DFT results

PBEsol gives vanadium monoboride [Pnma, no. 62] an electronic density of states near the Fermi level (within about 0.2 eV) of 0.276 states/eV per atom. r²SCAN+D3(BJ) predicts that the ordered In0.5Ga0.5AlO3 (001) surface [C2/c, no. 15] (7.8 Å film) has a VBM depth below vacuum of 6.9 eV. r²SCAN+SOC predicts that a (100)-oriented surface of Ca-Pd compound Ca2Pd3 [P4/mbm, no. 127] (10.5 Å film) has a WF of 3.0 eV. r²SCAN predicts that a neutral La-site vacancy (VLa) in MgLa2Ni4Ge3 (magnesium lanthanum nickel germanide) [P-4m2, no. 115] (30-atom cell) has an electronic density of states near the Fermi level (within about 0.4 eV) of 0.677 states/eV per atom. rev-vdW-DF2 predicts that a free-standing 2D crystal of 2H-tin disulfide [P-3m1, no. 164] (1 layer) has a hole conductivity effective mass (directional harmonic mean) of 0.469 m0. PBEsol predicts that the Zr-Mn-Zn compound ZrMnZn4 [F-43m, no. 216] has a magnetic moment of 0.2 μ_B/atom. BEEF-vdW gives a (10-10)-oriented surface of Ti-Ni-Zn compound TiNi3Zn2 [P-3m1, no. 164] (7.1 Å film) an electronic density of states near the Fermi level (within about 0.2 eV) of 0.758 states/eV per atom. r²SCAN+D3(BJ)-ATM gives a Cl-for-S substitution (ClS) (site 4 of 4) in TaW3S8 (tantalum tungsten sulfide) [Imm2, no. 44] (1 in 16) an electronic density of states near the Fermi level (within about 0.4 eV) of 0.156 states/eV per atom. HISS predicts that the Bi1 Br1 Mg1 S2 (100) surface [C2/m, no. 12] (6.3 Å film) (remark: doubtful: it includes the strain energy of another functional's geometry) has a surface energy per unit area of 0.4 J/m^2. r²SCAN gives RbPdF6 (rubidium palladium fluoride) [R-3m, no. 166] a formation energy from the elements of -1.8 eV atom⁻¹. PBEsol gives the D019 Fe3Ga (10-10) surface [P6_3/mmc, no. 194] (4.4 Å film) a WF of 4.8 eV. r²SCAN0 predicts that a S-for-As substitution (SAs) (next to 4 Al) in Al2 As1 Ga1 Sb2 [P3m1, no. 156] (1 in 8) has a theoretical widest DOS gap near the Fermi level EF of 0.494 eV and a theoretical HOMO-LUMO energy gap ΔEHL of 0.000 eV. r²SCAN gives the Ti-W-Co compound Ti2WCo [Cmmm, no. 65] a bulk modulus B of 177 GPa. r²SCAN gives a Ge-for-Al substitution (GeAl) (site 2 of 3) in ordered In0.2Ga0.2Al0.6N [Cm, no. 8] (1 in 9) an a-axis length of 10.62 Å, a lattice constant b of 3.194 Å, a unit-cell parameter c of 7.892 Å, an average distance from the impurity site to the 4 nearest atoms of 1.902 Å and a volume change per atom of 1.340 %. SG4 gives a Nb-for-Ta substitution (NbTa) in Ta-Cu compound TaCu2 [P6/mmm, no. 191] (1 in 12) an electronic density of states near the Fermi level (within about 0.4 eV) of 0.334 states/eV per atom. rVV10 predicts that ordered W0.5Mo0.5S0.5Se1.5 [P2_1/m, no. 11] has a bulk modulus B of 52 GPa. HLE17 predicts that P substituting for Se (site 2 of 3) in Mg2CdSe3 [Cc] (1 in 18) has a total magnetic moment per cell of 0.994 μ_B and a maximum site-projected spin moment of 0.367 μ_B. BEEF-vdW predicts that the Y-Co-Ag compound Y4CoAg [C2/c, no. 15] (remark: doubtful: it includes the strain energy of another functional's geometry) has a formation energy from the elements of -0.1 eV atom⁻¹. PBEsol predicts that a Ta-for-Ti substitution (TaTi) in WTiC2 (tungsten titanium carbide) [Pmm2, no. 25] (1 in 8) has an electronic density of states near the Fermi level (within about 0.4 eV) of 0.739 states/eV per atom. r²SCAN gives a (110)-oriented surface of Au-Ag-Al compound Au2AgAl [P4/mmm, no. 123] (4.4 Å film) a WF of 4.5 eV. LAK predicts that Sr3TaN3 [Cmcm] (remark: doubtful: it includes the strain energy of another functional's geometry) has a formation energy from the elements of -1.1 eV atom⁻¹. PBEsol predicts that a (100)-oriented surface of Hf-In compound Hf5In2 [C2/m, no. 12] (6.3 Å film) has a WF of 3.6 eV. PET-OMat-S (machine-learned potential) predicts that Ge4 La4 N4 Pd3 Pt1 [I-42m, no. 121] has a transverse acoustic velocity vT in polycrystalline form of 2.288 km s⁻¹ and an elastic-constant Debye temperature TD of 292.8 K. vdW-DF-C09 predicts that the Mg-Au-In compound Mg4Au3In [R-3m, no. 166] has an electronic density of states near the Fermi level (within about 0.2 eV) of 0.277 states/eV per atom. TM predicts that Cl substituting for O (next to 2 Ir) in Y2Ir2O7 [Fd-3m] (1 in 28) has an electronic density of states near the Fermi level (within about 0.4 eV) of 0.424 states/eV per atom. PBEsol predicts that ordered Mg0.8Zn0.2Se [R3m, no. 160] has a formation energy from the elements of -1.1 eV atom⁻¹. HSE06+D3(BJ) gives As substituting for S in InGaSSe [C2/m] (1 in 6) a theoretical widest DOS gap near the Fermi level EF of 1.328 eV and a theoretical HOMO-LUMO energy gap ΔEHL of 0.000 eV. optB88-vdW gives SrRh2Sn2 [P4/nmm] (remark: doubtful: it includes the strain energy of another functional's geometry) a formation energy from the elements of -0.4 eV atom⁻¹. HSE06 predicts that the V-Pt compound VPt7 [I4/mmm, no. 139] has an electronic density of states near the Fermi level (within about 0.2 eV) of 0.487 states/eV per atom, a spin polarisation near the Fermi level of 13.00 % and a maximum site-projected spin moment of 1.711 μ_B. HISS+SOC gives the Br6 Ge1 Sc1 Tl1 (11-20) surface [P312, no. 149] (14.0 Å film) a theoretical E_gap of 4.1 eV. PBEsol predicts that Li3Ba2NbN4 (lithium barium niobium nitride) [C2/c, no. 15] has a cell volume per atom of 15 Å3/atom. r²SCAN+rVV10 gives a neutral S interstitial in Cd2ZnS3 [Pmn21] (24-atom cell) a theoretical widest DOS gap near the Fermi level EF of 1.191 eV and a theoretical HOMO-LUMO energy gap ΔEHL of 1.191 eV.